First-principles data

At the r²SCAN, against HSE06's band edges level, an Ag_i center in Ba3Sc4O9 (space group R-3m, rhombohedral) shows a donor ionization energy of 1.21 eV, a deepest defect transition level, from the nearer of the VBM and CBM of 1.21 eV and an acceptor ionization energy of 3.74 eV.